formula & case & theory & remark & Cu 2p3/2 core-level binding energy (CLBE, Fermi-level reference, aligned to one measured peak) [eV] & Cu 2p3/2 CLS relative to the substrate component [eV] \\
\hline
clean Cu(111) surface & surface Cu atom (bonded to 6 Cu, and to 2 O of the adsorbate; 1.0 Å above the adsorbate-free surface's top heavy atom) beside the adsorbed product of the step O2 → O* + O* (O2 dissociates at its O-O bond), adsorbed at an areal density of 1.14/nm² & RPBE ΔSCF on r²SCAN+rVV10 geometries & the product may have lower forms & 932.20 & -0.61 \\